Relaxed structures from a DFT study of the reaction SiH2Cl2(g) + H* → SiH2Cl* + HCl(g) (exchange with a surface group; the molecule's Cl atom bonds to the surface group's H atom, and the rest of the molecule stays on the surface) at a surface N atom on H-covered AlN(000-1); H on three top atoms in four

They can include metastable forms, forms that only their symmetry keeps from distorting, and reference structures, such as a clean host or a free molecule. Many lattices were held, and may come from another functional. Learned potentials proposed many of the starting structures, and made any amorphous part.

A slab (48 Al, 2 Cl, 29 H, 51 N and 1 Si atoms), relaxed in r2SCAN+rVV10 with the first 45 atoms held:
131
Lattice="10.7519 0 0 -5.3759 9.3114 0 0 0 27.5" pbc="T T F"
H 0.842 0.057 6
H 2.317 0.795 6
H 7.594 2.252 6
H 6.218 3.161 6
H 7.692 3.899 6
H 2.218 5.356 6
H 0.842 6.265 6
H 2.317 7.003 6
H -3.158 8.459 6
N 1.792 0 6.337
N 7.168 3.104 6.337
N 1.792 6.208 6.337
H 7.168 0 6.707
H -0.896 1.552 6.707
H 4.48 1.552 6.707
H 1.792 3.104 6.707
H -0.896 4.656 6.707
H 4.48 4.656 6.707
H -3.584 6.208 6.707
H -0.896 7.76 6.707
H 4.48 7.76 6.707
Al 1.792 0 8.287
Al 7.168 0 8.287
Al -0.896 1.552 8.287
Al 4.48 1.552 8.287
Al 1.792 3.104 8.287
Al 7.168 3.104 8.287
Al -0.896 4.656 8.287
Al 4.48 4.656 8.287
Al -3.584 6.208 8.287
Al 1.792 6.208 8.287
Al -0.896 7.76 8.287
Al 4.48 7.76 8.287
N 3.584 0 8.875
N 8.96 0 8.875
N 0.896 1.552 8.875
N 6.272 1.552 8.875
N -1.792 3.104 8.875
N 3.584 3.104 8.875
N 0.896 4.656 8.875
N 6.272 4.656 8.875
N -1.792 6.208 8.875
N 3.584 6.208 8.875
N -4.48 7.76 8.875
N 0.896 7.76 8.875
Al 8.96 0.001 10.745
Al 3.582 3.104 10.748
Al -1.791 6.207 10.745
Al 3.578 0.004 10.766
Al 0.901 1.548 10.763
Al 6.271 1.559 10.765
Al 8.955 3.104 10.762
Al 6.272 4.648 10.765
Al 0.9 4.659 10.762
Al 3.578 6.204 10.764
Al -4.477 7.765 10.76
Al 0.899 7.755 10.759
N 1.79 0.001 11.392
N 7.168 0 11.361
N -0.892 1.551 11.367
N 4.474 1.56 11.381
N 1.795 3.104 11.383
N 7.169 3.103 11.388
N 4.474 4.648 11.38
N -0.892 4.657 11.368
N -3.583 6.207 11.359
N 1.789 6.206 11.39
N -0.896 7.759 11.361
N 4.479 7.76 11.359
Al 7.157 0.002 13.233
Al -0.894 1.563 13.24
Al -0.893 4.646 13.241
Al 7.159 6.205 13.231
Al -0.889 7.765 13.232
Al 4.486 7.755 13.23
Al 4.476 1.549 13.264
Al 1.79 3.104 13.261
Al 7.168 3.103 13.285
Al 4.477 4.66 13.262
Al 1.796 6.217 13.283
Al -3.578 9.302 13.288
N 8.96 0.001 13.862
N 6.263 1.537 13.857
N 0.894 1.569 13.882
N -1.774 3.104 13.857
N 0.895 4.641 13.885
N 6.265 4.67 13.851
N -1.791 6.207 13.865
N 3.599 6.218 13.854
N 6.261 7.739 13.857
N 0.888 7.776 13.864
N -1.774 9.302 13.856
N 3.562 3.105 13.957
Al 8.957 0.005 15.723
Al 0.915 1.399 15.746
Al 6.307 1.606 15.745
Al 8.888 3.103 15.748
Al 6.313 4.603 15.736
Al 0.916 4.807 15.748
Al -1.792 6.205 15.727
Al 3.533 6.239 15.738
Al -4.445 7.792 15.748
Al -1.842 9.284 15.743
Al 3.619 3.105 15.848
Al 0.932 7.724 15.756
N 7.171 0.009 16.321
N 4.488 1.508 16.305
N -0.888 1.553 16.303
N 7.161 3.105 16.266
N -0.886 4.654 16.308
N 4.494 4.708 16.291
N 1.817 6.24 16.293
N 7.172 6.198 16.319
N -0.885 7.746 16.325
N 4.49 7.775 16.318
N -3.563 9.273 16.272
N 1.676 3.098 16.624
H 0.677 3.102 16.919
H 7.18 0.014 17.345
H 4.496 1.471 17.329
H -0.89 1.57 17.331
H -0.893 4.634 17.336
H 4.52 4.734 17.312
H -3.574 6.197 17.342
H -0.899 7.742 17.349
H 4.478 7.786 17.342
H 3.681 3.149 17.925
Si 2.251 3.141 18.412
Cl 0.031 3.045 19.069
H 2.314 4.463 19.065
Cl 2.657 1.392 19.477

A slab (48 Al, 2 Cl, 29 H, 51 N and 1 Si atoms), relaxed in r2SCAN+rVV10 with the first 45 atoms held:
131
Lattice="10.7519 0 0 -5.3759 9.3114 0 0 0 27.5" pbc="T T F"
H 0.842 0.057 6
H 2.317 0.795 6
H 7.594 2.252 6
H 6.218 3.161 6
H 7.692 3.899 6
H 2.218 5.356 6
H 0.842 6.265 6
H 2.317 7.003 6
H -3.158 8.459 6
N 1.792 0 6.337
N 7.168 3.104 6.337
N 1.792 6.208 6.337
H 7.168 0 6.707
H -0.896 1.552 6.707
H 4.48 1.552 6.707
H 1.792 3.104 6.707
H -0.896 4.656 6.707
H 4.48 4.656 6.707
H -3.584 6.208 6.707
H -0.896 7.76 6.707
H 4.48 7.76 6.707
Al 1.792 0 8.287
Al 7.168 0 8.287
Al -0.896 1.552 8.287
Al 4.48 1.552 8.287
Al 1.792 3.104 8.287
Al 7.168 3.104 8.287
Al -0.896 4.656 8.287
Al 4.48 4.656 8.287
Al -3.584 6.208 8.287
Al 1.792 6.208 8.287
Al -0.896 7.76 8.287
Al 4.48 7.76 8.287
N 3.584 0 8.875
N 8.96 0 8.875
N 0.896 1.552 8.875
N 6.272 1.552 8.875
N -1.792 3.104 8.875
N 3.584 3.104 8.875
N 0.896 4.656 8.875
N 6.272 4.656 8.875
N -1.792 6.208 8.875
N 3.584 6.208 8.875
N -4.48 7.76 8.875
N 0.896 7.76 8.875
Al 8.96 0 10.748
Al 3.584 3.104 10.746
Al -1.792 6.208 10.747
Al 3.577 0.001 10.765
Al 0.899 1.546 10.762
Al 6.275 1.557 10.763
Al 8.954 3.103 10.763
Al 6.275 4.65 10.763
Al 0.899 4.661 10.761
Al 3.578 6.207 10.762
Al -4.477 7.767 10.764
Al 0.899 7.755 10.761
N 1.791 0.002 11.399
N 7.168 -0.001 11.368
N -0.894 1.551 11.37
N 4.479 1.555 11.368
N 1.793 3.104 11.368
N 7.168 3.103 11.391
N -0.896 4.656 11.366
N 4.478 4.654 11.369
N -3.583 6.208 11.364
N 1.791 6.207 11.392
N -0.895 7.759 11.366
N 4.478 7.759 11.365
Al 4.485 1.542 13.242
Al -0.891 1.563 13.245
Al 1.782 3.102 13.241
Al -0.896 4.646 13.24
Al 4.484 4.665 13.243
Al 7.157 6.209 13.237
Al -0.888 7.767 13.24
Al 4.484 7.752 13.238
Al 1.782 9.31 13.243
Al 1.793 0.003 13.301
Al 7.166 3.102 13.288
Al 1.793 6.208 13.287
N 8.96 0 13.87
N 6.261 1.535 13.869
N 0.89 1.577 13.886
N -1.778 3.104 13.865
N 3.577 3.103 13.884
N 0.888 4.638 13.87
N 6.263 4.671 13.861
N -1.792 6.209 13.867
N 3.599 6.209 13.867
N 6.261 7.744 13.864
N 0.89 7.77 13.875
N -1.77 9.31 13.867
Al 8.961 0.003 15.729
Al 3.589 3.103 15.74
Al 6.307 4.6 15.75
Al 0.913 4.72 15.747
Al -1.796 6.208 15.726
Al 0.925 1.493 15.778
Al 6.303 1.606 15.76
Al 8.886 3.101 15.756
Al 3.523 6.211 15.755
Al 0.933 7.699 15.768
Al -4.448 7.816 15.753
Al -1.851 9.305 15.755
N 4.476 1.548 16.334
N -0.895 1.557 16.321
N 7.16 3.104 16.29
N -0.902 4.652 16.314
N 4.485 4.661 16.313
N 1.797 6.194 16.305
N 7.165 6.208 16.322
N -0.892 7.755 16.329
N 4.481 7.76 16.325
N -3.577 9.308 16.272
N 1.792 9.31 16.331
N 1.794 3.114 16.452
H 9.817 1.556 17.345
H -0.919 4.65 17.337
H 4.496 4.652 17.336
H -3.577 6.207 17.345
H 4.476 7.774 17.349
H 7.19 0.012 17.355
H 4.48 1.551 17.358
H -0.904 7.742 17.353
Si 1.818 3.345 18.158
H 0.788 4.288 18.64
H 3.146 3.751 18.672
Cl 1.411 1.616 19.26
Cl 8.761 2.689 19.478
H -0.817 2.348 19.89

A slab (48 Al, 2 Cl, 29 H, 51 N and 1 Si atoms), relaxed in r2SCAN+rVV10 with the first 45 atoms held:
131
Lattice="10.7519 0 0 -5.3759 9.3114 0 0 0 27.5" pbc="T T F"
H 0.842 0.057 6
H 2.317 0.795 6
H 7.594 2.252 6
H 6.218 3.161 6
H 7.692 3.899 6
H 2.218 5.356 6
H 0.842 6.265 6
H 2.317 7.003 6
H -3.158 8.459 6
N 1.792 0 6.337
N 7.168 3.104 6.337
N 1.792 6.208 6.337
H 7.168 0 6.707
H -0.896 1.552 6.707
H 4.48 1.552 6.707
H 1.792 3.104 6.707
H -0.896 4.656 6.707
H 4.48 4.656 6.707
H -3.584 6.208 6.707
H -0.896 7.76 6.707
H 4.48 7.76 6.707
Al 1.792 0 8.287
Al 7.168 0 8.287
Al -0.896 1.552 8.287
Al 4.48 1.552 8.287
Al 1.792 3.104 8.287
Al 7.168 3.104 8.287
Al -0.896 4.656 8.287
Al 4.48 4.656 8.287
Al -3.584 6.208 8.287
Al 1.792 6.208 8.287
Al -0.896 7.76 8.287
Al 4.48 7.76 8.287
N 3.584 0 8.875
N 8.96 0 8.875
N 0.896 1.552 8.875
N 6.272 1.552 8.875
N -1.792 3.104 8.875
N 3.584 3.104 8.875
N 0.896 4.656 8.875
N 6.272 4.656 8.875
N -1.792 6.208 8.875
N 3.584 6.208 8.875
N -4.48 7.76 8.875
N 0.896 7.76 8.875
Al 3.583 3.105 10.749
Al -1.79 6.208 10.749
Al 3.583 9.31 10.749
Al 3.578 0 10.765
Al 0.899 1.546 10.765
Al 6.275 1.557 10.765
Al 8.953 3.103 10.764
Al 6.276 4.65 10.765
Al 0.897 4.657 10.755
Al 3.582 6.207 10.755
Al -4.476 7.765 10.764
Al 0.897 7.758 10.756
N 1.792 -0.001 11.394
N 4.479 1.554 11.362
N 9.855 1.55 11.363
N 1.79 3.109 11.371
N 7.169 3.103 11.394
N -0.891 4.656 11.37
N 4.477 4.66 11.371
N -3.582 6.208 11.362
N 1.792 6.208 11.376
N -0.89 7.758 11.373
N 4.477 7.756 11.37
N 1.791 9.306 11.373
Al 4.486 1.541 13.238
Al -0.889 1.562 13.237
Al 1.788 3.103 13.247
Al -0.894 4.652 13.244
Al 4.483 4.659 13.247
Al 1.791 6.209 13.247
Al 7.155 6.207 13.237
Al -0.892 7.763 13.249
Al 4.483 7.756 13.244
Al 1.787 9.31 13.249
Al 1.793 0 13.297
Al 7.168 3.103 13.297
N 8.964 0.003 13.867
N 6.263 1.531 13.863
N 0.886 1.572 13.861
N -1.768 3.106 13.864
N 3.586 3.1 13.864
N 0.901 4.669 13.889
N 6.26 4.674 13.861
N -1.796 6.205 13.867
N 3.57 6.21 13.889
N 0.904 7.745 13.895
N 6.258 7.74 13.864
N -1.769 9.309 13.863
Al 8.968 0.016 15.729
Al 3.59 3.094 15.731
Al -1.81 6.208 15.729
Al 3.52 0.002 15.76
Al 0.93 1.495 15.757
Al 6.302 1.608 15.76
Al 8.893 3.101 15.759
Al 6.305 4.598 15.757
Al 0.896 4.659 15.758
Al 3.581 6.209 15.757
Al -4.444 7.816 15.759
Al 0.898 7.755 15.771
N 1.791 0 16.27
N 7.182 0.003 16.304
N 4.484 1.545 16.326
N -0.89 1.561 16.326
N 1.789 3.101 16.3
N 7.168 3.104 16.271
N -0.902 4.66 16.32
N 4.484 4.657 16.299
N 7.157 6.207 16.325
N -0.906 7.75 16.303
N 4.479 7.767 16.321
N 1.798 6.198 16.472
H 1.85 3.116 17.327
H 4.442 4.612 17.326
H -0.904 4.671 17.345
H 7.168 6.205 17.35
H -0.884 7.77 17.331
H 4.471 7.774 17.346
H 1.777 9.306 17.331
H -0.894 1.55 17.35
H 4.476 1.559 17.352
Si 1.811 6.175 18.275
H 0.573 5.449 18.641
H 3.06 6.881 18.642
Cl 0.736 8.036 19.047
Cl 2.894 4.3 19.059

A slab (48 Al, 2 Cl, 29 H, 51 N and 1 Si atoms), relaxed in r2SCAN+rVV10 with the first 45 atoms held:
131
Lattice="10.7519 0 0 -5.3759 9.3114 0 0 0 27.5" pbc="T T F"
H 0.842 0.057 6
H 2.317 0.795 6
H 7.594 2.252 6
H 6.218 3.161 6
H 7.692 3.899 6
H 2.218 5.356 6
H 0.842 6.265 6
H 2.317 7.003 6
H -3.158 8.459 6
N 1.792 0 6.337
N 7.168 3.104 6.337
N 1.792 6.208 6.337
H 7.168 0 6.707
H -0.896 1.552 6.707
H 4.48 1.552 6.707
H 1.792 3.104 6.707
H -0.896 4.656 6.707
H 4.48 4.656 6.707
H -3.584 6.208 6.707
H -0.896 7.76 6.707
H 4.48 7.76 6.707
Al 1.792 0 8.287
Al 7.168 0 8.287
Al -0.896 1.552 8.287
Al 4.48 1.552 8.287
Al 1.792 3.104 8.287
Al 7.168 3.104 8.287
Al -0.896 4.656 8.287
Al 4.48 4.656 8.287
Al -3.584 6.208 8.287
Al 1.792 6.208 8.287
Al -0.896 7.76 8.287
Al 4.48 7.76 8.287
N 3.584 0 8.875
N 8.96 0 8.875
N 0.896 1.552 8.875
N 6.272 1.552 8.875
N -1.792 3.104 8.875
N 3.584 3.104 8.875
N 0.896 4.656 8.875
N 6.272 4.656 8.875
N -1.792 6.208 8.875
N 3.584 6.208 8.875
N -4.48 7.76 8.875
N 0.896 7.76 8.875
Al 3.583 3.105 10.749
Al -1.79 6.206 10.749
Al 3.584 9.31 10.749
Al 3.577 0 10.764
Al 0.899 1.546 10.765
Al 6.275 1.558 10.765
Al 8.954 3.104 10.765
Al 6.276 4.65 10.764
Al 0.897 4.657 10.756
Al 3.582 6.207 10.755
Al -4.476 7.765 10.765
Al 0.897 7.758 10.755
N 1.793 0 11.394
N 9.855 1.55 11.363
N 4.479 1.553 11.362
N 1.791 3.109 11.373
N 7.168 3.104 11.394
N -0.89 4.657 11.373
N 4.477 4.659 11.37
N -3.582 6.207 11.363
N 1.792 6.207 11.376
N -0.891 7.758 11.37
N 4.477 7.755 11.371
N 1.79 9.306 11.371
Al 7.164 -0.001 13.247
Al 4.487 1.541 13.236
Al -0.89 1.562 13.238
Al 4.483 4.658 13.244
Al 1.792 6.206 13.248
Al 7.155 6.208 13.237
Al -0.894 7.762 13.244
Al 4.482 7.755 13.247
Al 1.792 0 13.298
Al 1.787 3.104 13.25
Al 7.169 3.103 13.298
Al -0.892 4.651 13.25
N 8.962 0.002 13.865
N 6.262 1.531 13.86
N 0.887 1.572 13.863
N -1.769 3.105 13.863
N 3.588 3.1 13.867
N 0.905 4.669 13.896
N 6.257 4.675 13.864
N -1.796 6.209 13.867
N 3.57 6.204 13.89
N 0.901 7.745 13.89
N 6.26 7.74 13.861
N -1.767 9.308 13.864
Al 8.965 0.008 15.731
Al 3.592 3.086 15.729
Al -1.809 6.205 15.73
Al 3.519 0.001 15.759
Al 0.927 1.493 15.76
Al 6.305 1.607 15.756
Al 8.895 3.1 15.761
Al 6.308 4.598 15.759
Al 0.899 4.658 15.772
Al 3.581 6.205 15.759
Al -4.447 7.815 15.757
Al 0.897 7.754 15.759
N 7.165 0.001 16.3
N 4.486 1.541 16.326
N -0.892 1.556 16.326
N 1.806 3.098 16.303
N 7.167 3.102 16.269
N 4.479 4.647 16.321
N -0.906 4.664 16.304
N 7.157 6.207 16.326
N -0.901 7.753 16.322
N 4.484 7.756 16.301
N -3.582 9.309 16.269
N 1.798 6.215 16.475
H 1.775 3.109 17.331
H -0.881 4.643 17.331
H 4.469 4.64 17.346
H -0.902 7.742 17.347
H 4.443 7.802 17.328
H 1.848 9.301 17.327
H 9.852 1.542 17.351
H 4.482 1.552 17.35
H -3.584 6.208 17.35
Si 1.811 6.238 18.278
H 3.062 5.532 18.645
H 0.573 6.962 18.647
Cl 0.739 4.373 19.049
Cl 2.889 8.113 19.064

A slab (48 Al, 1 Cl, 28 H, 51 N and 1 Si atoms), relaxed in r2SCAN+rVV10 with the first 45 atoms held:
129
Lattice="10.7519 0 0 -5.3759 9.3114 0 0 0 27.5" pbc="T T F"
H 0.842 0.057 6
H 2.317 0.795 6
H 7.594 2.252 6
H 6.218 3.161 6
H 7.692 3.899 6
H 2.218 5.356 6
H 0.842 6.265 6
H 2.317 7.003 6
H -3.158 8.459 6
N 1.792 0 6.337
N 7.168 3.104 6.337
N 1.792 6.208 6.337
H 7.168 0 6.707
H -0.896 1.552 6.707
H 4.48 1.552 6.707
H 1.792 3.104 6.707
H -0.896 4.656 6.707
H 4.48 4.656 6.707
H -3.584 6.208 6.707
H -0.896 7.76 6.707
H 4.48 7.76 6.707
Al 1.792 0 8.287
Al 7.168 0 8.287
Al -0.896 1.552 8.287
Al 4.48 1.552 8.287
Al 1.792 3.104 8.287
Al 7.168 3.104 8.287
Al -0.896 4.656 8.287
Al 4.48 4.656 8.287
Al -3.584 6.208 8.287
Al 1.792 6.208 8.287
Al -0.896 7.76 8.287
Al 4.48 7.76 8.287
N 3.584 0 8.875
N 8.96 0 8.875
N 0.896 1.552 8.875
N 6.272 1.552 8.875
N -1.792 3.104 8.875
N 3.584 3.104 8.875
N 0.896 4.656 8.875
N 6.272 4.656 8.875
N -1.792 6.208 8.875
N 3.584 6.208 8.875
N -4.48 7.76 8.875
N 0.896 7.76 8.875
Al 8.96 0 10.747
Al 3.584 3.104 10.746
Al -1.792 6.207 10.746
Al 3.577 0.001 10.764
Al 0.899 1.546 10.762
Al 6.275 1.557 10.762
Al 8.954 3.103 10.763
Al 6.275 4.65 10.762
Al 0.899 4.661 10.762
Al 3.578 6.207 10.762
Al -4.476 7.766 10.763
Al 0.899 7.754 10.762
N 1.791 0.002 11.397
N 7.168 0 11.365
N -0.895 1.552 11.369
N 4.479 1.554 11.368
N 1.793 3.104 11.368
N 7.168 3.103 11.391
N -0.895 4.656 11.367
N 4.479 4.654 11.368
N -3.583 6.208 11.365
N 1.791 6.206 11.393
N -0.896 7.759 11.365
N 4.479 7.76 11.364
Al 7.158 0 13.239
Al 4.484 1.543 13.242
Al -0.891 1.562 13.244
Al 1.781 3.102 13.241
Al -0.894 4.646 13.24
Al 4.484 4.664 13.242
Al 7.157 6.208 13.238
Al -0.89 7.767 13.238
Al 4.485 7.752 13.237
Al 1.793 0.002 13.297
Al 7.167 3.103 13.288
Al 1.793 6.208 13.29
N 3.605 -0.001 13.865
N 8.96 0 13.867
N 6.263 1.537 13.867
N 0.89 1.574 13.882
N -1.778 3.105 13.867
N 3.577 3.104 13.883
N 0.887 4.637 13.872
N 6.263 4.67 13.865
N -1.792 6.208 13.868
N 3.602 6.208 13.865
N 6.263 7.745 13.865
N 0.888 7.773 13.867
Al 8.96 0.002 15.726
Al 3.585 3.101 15.74
Al -1.794 6.208 15.727
Al 0.924 1.492 15.773
Al 6.304 1.607 15.758
Al 8.888 3.101 15.757
Al 6.305 4.599 15.754
Al 0.919 4.719 15.752
Al 3.525 6.213 15.753
Al 0.932 7.702 15.757
Al -4.446 7.818 15.755
Al -1.851 9.306 15.753
N 1.8 0 16.28
N 4.478 1.548 16.327
N 9.852 1.556 16.316
N 7.163 3.104 16.296
N -0.898 4.652 16.323
N 4.48 4.659 16.322
N 1.798 6.202 16.287
N 7.166 6.208 16.324
N -0.891 7.756 16.325
N 4.483 7.762 16.325
N 1.79 9.31 16.325
N 1.787 3.11 16.445
H 7.183 0.002 17.349
H 9.853 1.544 17.34
H 4.495 4.648 17.345
H -0.909 4.665 17.347
H -3.574 6.209 17.348
H -0.901 7.748 17.349
H 4.479 7.777 17.349
H 4.48 1.556 17.351
Si 1.833 3.278 18.161
H 1.151 4.502 18.628
H 3.227 3.261 18.676
Cl 0.89 1.759 19.217
